Simulation summary

## titanium selenide (Ti2Se3) [P21/m, #11], (010)-oriented surface, 7.0 Å slab
r2SCAN+D3(BJ) results
IP: 4.98 eV

## cesium scandium silver fluoride (Cs2ScAgF6) [Fm-3m, #225], neutral vacancy on the Ag sublattice (VAg), 40-atom host supercell, chemical potentials taken from the elemental phases
MS0 results
remark: doubtful: it includes the strain energy of another functional's geometry
formation energy: 1.16 eV